DFT-r2SCAN run on Na₂Li₂Mn₂P₂S [I4mm, #107] finished: formation enthalpy = -0.96 eV atom⁻¹
DFT-r2SCAN run on Zn₃N₂ (zinc nitride) [P6₃/mmc, #194], no spin finished: calculated density = 6.40 g cm⁻³, cohesive energy Ec = 2.81 eV atom⁻¹, DOS at the Fermi level = 0.004 per eV per atom; vs lab value: Zn3N2 (cubic D5_3 type, Ia-3): density 6.22 g/cm³
the RPA on the volume (on r2SCAN's orbitals) run on AgBI₄ [Cmcm, #63] finished: volume in the random-phase approximation = 32.89 Å³ per atom
DFT-r2SCAN run on LaBi [Fm-3m] finished: mean atomic volume = 37.0 Å³ per atom
r2SCAN+rVV10 run on Ni₅As₄ [Pmn2₁, #31] finished: formation enthalpy = -0.28 eV atom⁻¹
r2SCAN+rVV10 run on GeAsSe [Pnna, #52], no spin finished: formation enthalpy = -0.20 eV atom⁻¹
r2SCAN+rVV10 run on Cu₂PSe₄F [C2, #5] finished: mean atomic volume = 23.2 Å³ per atom
r2SCAN+U run on NbWO5 [C2/c] finished: calculated density = 6.91 g cm⁻³, formation energy ΔEcp relative to the most competing phases = 32 meV/atom